DFT (r2SCAN) gives the SiO2/Si(001) interface with a Si dangling bond backed by two Si and one O (model 3) (0.7 Å into the Si from interface 2, total charge -1, reaction: Si-H → bare Si + H in a nearby bond) (remark: one path at one site in one model; more than one step, with one saddle converged; the same calculation in HSE06 missed its lab check) an energy of the transition state relative to the neutral passivated site alone and an electron at the conduction edge of Si of 3.11 eV.